Calculated properties

compound & space group & system & method & remark & result \\
\hline
C54 titanium digermanide (1 1 0) & - & 6.5 Å thick layer & HSE12 & - & work function 4.66 eV \\
trigonal Ta$_{4}$NbCN$_{4}$ & P3m1 & neutral Vac$_{Ta}$ center (site 2 of 4), 40-atom cell, μ$_{i}$ = μ$_{i}$(pure element) & OFR2 & doubtful: it includes the strain energy of another functional's geometry & defect formation energy 3.92 eV \\
rhombohedral Pt$_{2}$CuIn$_{4}$ (11-20) & R-3m & 10.7 Å thick layer & r2SCAN meta-GGA & - & work function 4.35 eV \\
monoclinic ordered Sn$_{0.5}$GeSi$_{3.5}$C & Cm & - & WC & doubtful: it includes the strain energy of another functional's geometry & energy of mixing from SnGe4Si7 and SnC4Si7 in the Cm structure 42.64 meV/atom \\
Ag2TcI6 & R-3 & - & GGA-PBEsol & - & density of states within about 0.4 eV of the Fermi level 0.839 states/eV per atom \\
orthorhombic Co$_{3}$PdNi & Cmcm & - & HSE06 hybrid DFT & - & density of states within about 0.4 eV of the Fermi level 0.355 states/eV per atom; spin polarisation near the Fermi level -37.98 %; largest spin moment on one atom 2.155 μB \\
tetragonal LaPd$_{9}$In$_{2}$ & P4/mmm & neutral La$_{In}$ center, 24-atom host supercell & r²SCAN+SOC & - & density of states within about 0.4 eV of the Fermi level 0.454 states/eV per atom \\
rhombohedral Mn$_{2}$AuC (11-20) & R-3m & 8.6 Å thick layer & HSE03 & doubtful: it includes the strain energy of another functional's geometry & surface energy 1.64 J/m² \\
orthorhombic ordered Hg$_{0.2}$Zn$_{0.8}$S$_{0.6}$Se$_{0.4}$ (1 0 0) & Imm2 & 5.9 Å thick layer & DFT-LDA & - & ionization potential 5.68 eV \\
BiSbSeTe$_{2}$ & - & 2D sheet & HSE06 hybrid DFT & - & ionization potential 5.45 eV \\
CdI2-type silicon disulfide & - & 2D sheet, 3-layer & rVV10 & - & ionization potential 6.61 eV \\
TiMoSn & I4/mmm & - & GGA-PBEsol & - & volume 18.6 Å³ per atom \\
tetragonal ScMnAsO & P4/nmm & - & HSE12s & - & largest spin moment on one atom 4.155 μB \\
Ba3MnSb2O9 & P-3m1 & Bi substituting for Sb, 1 in 4 & HSEsol & - & net spin moment of the cell 8 μB; largest spin moment on one atom 4.517 μB \\
monoclinic silica & C2/m & H$_{O}$ center (site 4 of 8), on 1 of 24 sublattice sites & optB88-vdW & - & net spin moment of the cell 1 μB; largest spin moment on one atom 0.311 μB \\
trigonal CrTiHfN$_{3}$ (11-20) & P3m1 & 4.6 Å thick layer & GGA-PBEsol & not the ground state; doubtful & density of states within about 0.2 eV of the Fermi level 0.650 states/eV per atom; largest spin moment on one atom 2.357 μB \\
trigonal HgZn$_{2}$Se$_{2}$Te & P3m1 & Al$_{Zn}$ center (next to 4 Se), on 1 of 8 sublattice sites & HSE06 hybrid DFT & - & calculated widest gap near the Fermi level 0.694 eV; calculated gap between filled and empty levels 0.000 eV \\
tetragonal Zr$_{2}$TiNi & P4mm & - & EAM (force field) & doubtful: it relaxed to a cell whose proportions differ from the given one's by over 8% & lowest optical phonon at the zone centre (negative if imaginary) 123.4 cm⁻¹ \\
ordered BiSbSe$_{1.5}$Te$_{1.5}$ & - & neutral Sb$_{Te}$ center (6-fold site) in a sheet, 20-atom host supercell & HSE06 hybrid DFT & - & calculated widest gap near the Fermi level 0.392 eV; calculated gap between filled and empty levels 0.392 eV; net spin moment of the cell 1 μB; largest spin moment on one atom 0.233 μB \\
rhombohedral Y$_{4}$Pd$_{2}$Ag & R-3m & Co$_{Pd}$ center, on 1 of 8 sublattice sites & GGA-PBEsol & - & density of states within about 0.4 eV of the Fermi level 0.851 states/eV per atom \\
TiTa2Ru4Al & P4/mmm & (110) surface, 8.7 Å film & r2SCAN meta-GGA & - & work function 4.61 eV \\
YCuAl2 & C2/m & La substituting for Y (20-fold site), 1 in 9 & GGA-PBEsol & - & substitution energy -0.03 eV \\
monoclinic CaMg$_{2}$Al$_{2}$N$_{4}$ & Cm & neutral Vac$_{Mg}$ center (3-fold site), 27-atom host supercell & r2SCAN meta-GGA & - & net spin moment of the cell 2 μB; largest spin moment on one atom 0.478 μB \\
LaNi2Ga & P63/mmc & - & PET-OMat-S (machine-learned potential) & without LO-TO splitting & top optical phonon 234 cm⁻¹ \\
hexagonal La$_{3}$CSb (10-10) & P6$_{3}$/mmc & 12.1 Å thick layer & r2SCAN meta-GGA & - & surface energy 0.58 J/m² \\
monoclinic Mg$_{6}$S$_{5}$Se (0 1 0) & C2/m & 16.6 Å thick layer & HSE06 hybrid DFT & - & surface energy 1.01 J/m² \\
SrNi2TeO6 & R3 & neutral Te vacancy, 40-atom cell, from the pure elements & GGA-PBEsol & doubtful: a label or description may not fit the structure that was computed & defect formation energy 2.46 eV \\
monoclinic Zn$_{7}$Se$_{2}$Te$_{5}$ & Cm & Sb$_{Te}$ center (site 1 of 5), on 1 of 15 sublattice sites & MACE-MPA-0 (machine-learned potential) & - & substitution energy 1.26 eV \\
orthorhombic silver zinc tin sulfide & Pmc2$_{1}$ & - & GGA-PBEsol & - & shear modulus (Hill average) 16.98 GPa; Young's modulus (Hill average) 46.63 GPa; highest zone-centre vibration of the computed cell 353.5 cm⁻¹; Poisson's ratio (Hill average) 0.373; longitudinal speed of sound in a polycrystal 4.137 km/s; transverse speed of sound in a polycrystal 1.860 km/s \\
hexagonal LuTeH (11-20) & P-6m2 & 5.8 Å thick layer & GGA-PBEsol & - & calculated smallest direct gap 0.908 eV \\
Y4RuSe3 & Cmmm & - & GGA-PBEsol & - & density of states within about 0.4 eV of the Fermi level 0.550 states/eV per atom \\
tetragonal strontium orthostannate & P4$_{2}$/ncm & Mn$_{Sn}$ center, on 1 of 4 sublattice sites & GGA-PBEsol & - & net spin moment of the cell 3 μB; largest spin moment on one atom 2.506 μB \\